{"compound": "Ca5S4Se", "space_group": "C2/m", "method": "PBEsol", "transverse speed of sound in a polycrystal [km/s]": 3.696, "elastic Debye temperature [K]": 428.8}
{"compound": "Si₂CGe", "space_group": "P4̄m2", "system": "-1.5% uniaxial deformation along [100]", "method": "r²SCAN", "lattice constant c [Å]": 9.989, "density [g/cm³]": 3.909, "mean distance to the nearest neighbour [Å]": 2.101, "shortest distance from Ge to its first shell of neighbours [Å]": 2.283, "longest distance from Ge to its first shell of neighbours [Å]": 2.302, "mean transverse strain [%]": 0.336}
{"compound": "Li₂ScGaS₄", "space_group": "I4̄", "method": "PBEsol", "shear modulus (Hill average) [GPa]": 13.47, "Young's modulus (Hill average) [GPa]": 36.46, "elastic constant C11 [GPa]": 51.51, "elastic constant C12 [GPa]": 32.52, "elastic constant C13 [GPa]": 38.18}
{"compound": "ordered HgSe₀.₂₅Te₀.₇₅", "space_group": "I4̄2m", "method": "Stillinger-Weber (force field)", "volume [Å³/atom]": 32.2}
{"compound": "ordered ZnS₀.₂₅Se₀.₇₅", "space_group": "Cm", "method": "PBEsol", "energy of formation [eV/atom]": -0.70}
{"compound": "Hf₂CN₄", "space_group": "P3̄m1", "method": "SCAN", "remark": "doubtful: it includes the strain energy of another functional's geometry", "energy of formation [eV/atom]": -1.29}
{"compound": "Ca₂Sn₃O₈", "space_group": "C2/m", "method": "LDA", "calculated band gap [eV]": 2.68}
{"compound": "Lu4Pd3PtP4", "space_group": "Fmm2", "method": "r²SCAN", "density of states within about 0.4 eV of the Fermi level [states/eV per atom]": 0.338, "highest zone-centre vibration of the computed cell [cm⁻¹]": 375.2, "energy of mixing from LuPtP and LuPdP in the P-6m2 structure [meV/atom]": 0.498}
{"compound": "ordered PbSi₀.₅Ge₂.₅", "space_group": "Cm", "method": "HSE06", "energy of formation [eV/atom]": 0.22}
{"compound": "BaLaH₅", "space_group": "C2/c", "method": "PBEsol", "volume [Å³/atom]": 15.4}
{"compound": "Cu3NbSe3Te", "space_group": "R3m", "method": "PBEsol", "elastic Debye temperature [K]": 242.1}
{"compound": "Ba₂BeAs₂", "space_group": "Cmc2₁", "method": "r²SCAN", "density of states within about 0.4 eV of the Fermi level [states/eV per atom]": 0.107, "highest zone-centre vibration of the computed cell [cm⁻¹]": 506.3}
{"compound": "Cs₂NaRhI₄Br₂", "space_group": "C2/m", "system": "at the lattice parameters of Rb₂NaRhI₄Br₂", "method": "r²SCAN", "mean distance to the nearest neighbour [Å]": 2.848, "mean distance from the Cs site to its 9 nearest neighbours [Å]": 3.913}
{"compound": "Sc3ZnGa2", "space_group": "P4/mmm", "method": "r²SCAN", "density [g/cm³]": 5.069, "mean distance to the nearest neighbour [Å]": 2.880, "lattice constant a [Å]": 3.317, "lattice constant c [Å]": 10.12, "mean distance from the Zn site to its 8 nearest neighbours [Å]": 2.868}
{"compound": "NaBa₂AgBr₆", "space_group": "R3", "method": "PBEsol", "volume [Å³/atom]": 33.5}
{"compound": "La₂PbSnO₆", "space_group": "R3̄", "method": "PET-OMAD-S (machine-learned potential)", "volume [Å³/atom]": 16.6}
{"compound": "Li₃CaRu₂Ga₆", "space_group": "R3m", "method": "SOGGA", "volume [Å³/atom]": 16.4}
{"compound": "Sr₃Ca₂Bi₂O₂", "space_group": "P4̄m2", "method": "r²SCAN0", "volume [Å³/atom]": 26.9}
{"compound": "Pd₂RhAl", "space_group": "P4/mmm", "method": "r²SCAN+rVV10", "energy of formation [eV/atom]": -0.50}
{"compound": "LaAlCN₂O₂", "space_group": "P3m1", "method": "LDA", "mean electronic relative permittivity": 4.666, "long-wavelength refractive index (mean over directions)": 2.160, "birefringence (extraordinary less ordinary index)": 0.443}
{"compound": "MgAl₂Se₄", "space_group": "R3̄m", "system": "at the lattice parameters of MgAl₂S₄", "method": "DD-RSH-CAM", "calculated band gap [eV]": 2.57}
{"compound": "InAlPAs", "space_group": "Pmm2", "system": "on the lattice of InGaPAs", "method": "PET-OMAD-S (machine-learned potential)", "lowest optical phonon at the zone centre (negative if imaginary) [cm⁻¹]": 45.24}
{"compound": "ScWB₂", "space_group": "Amm2", "method": "r²SCAN+D3(BJ)", "volume [Å³/atom]": 11.2}
{"compound": "RuZn₂", "space_group": "P4/mmm", "method": "r²SCAN", "volume [Å³/atom]": 16.9}
{"compound": "CsLaTl₂I₆", "space_group": "R3", "method": "PBEsol", "bulk modulus [GPa]": 10}
{"compound": "ordered TaSi₀.₅Ge₁.₅", "space_group": "P3m1", "method": "optB88-vdW", "density of states within about 0.2 eV of the Fermi level [states/eV per atom]": 0.790}
{"compound": "ordered Cd₀.₄Zn₀.₆S₀.₆Se₀.₄", "space_group": "R3m", "method": "PET-MAD-S 1.6 (machine-learned potential)", "shear modulus (Hill average) [GPa]": 22.77, "Young's modulus (Hill average) [GPa]": 60.71, "elastic constant C11 [GPa]": 88.96, "elastic constant C12 [GPa]": 44.51, "elastic constant C13 [GPa]": 41.02, "elastic constant C33 [GPa]": 119.1}
{"compound": "In4AsBi3", "space_group": "R3m", "system": "on the lattice of Ga4AsBi3", "method": "SevenNet-l3i5 (machine-learned potential)", "lowest optical phonon at the zone centre (negative if imaginary) [cm⁻¹]": -30.71}
{"compound": "InAl₃N₃P", "space_group": "P3m1", "method": "HSE06", "density of states within about 0.2 eV of the Fermi level [states/eV per atom]": 0.047}
{"compound": "PtSnO", "space_group": "P3m1", "method": "rVV10", "volume [Å³/atom]": 17.0}
{"compound": "HfNi₂Ge", "space_group": "P6₃/mmc", "method": "PBEsol", "remark": "without LO-TO splitting", "top optical phonon [cm-1]": 263}
{"compound": "Ga2Al3P2Bi3", "space_group": "R3m", "method": "PET-MAD-S 1.6 (machine-learned potential)", "elastic constant C44 [GPa]": 27.60, "Poisson's ratio (Hill average)": 0.265, "longitudinal speed of sound in a polycrystal [km/s]": 4.129, "transverse speed of sound in a polycrystal [km/s]": 2.334, "elastic Debye temperature [K]": 257.6}